DFT results

According to HSE06, the (001) surface of CsTl (Fddd) (ending in Cs over Cs and 2 Tl, from the bulk band edges) has an electron affinity (EA) of 1.4 eV.